Simulation summary

SevenNet-l3i5 (machine-learned potential) gives ScAu [Pmma] a Hill-averaged shear modulus GH of 11.96 GPa, a polycrystalline Young's modulus (Hill) of 34.56 GPa, a VRH Poisson's ratio of 0.445, an isotropic aggregate VP of 3.466 km/s, a vt (polycrystal) of 1.087 km/s and a θD from elastic constants of 136.1 K.
LAK predicts that W3Ge [Pm-3n] has an atomic volume of 15 Å3/atom.
SevenNet-l3i5 (machine-learned potential) predicts that La2SeSF2 [P21/m] (2 + 2 superlattice) has an atomic volume of 20 Å3/atom.
GGA-PBEsol predicts that TiNb [P-3m1] (2 + 2 superlattice) has an atomic volume of 17 Å3/atom.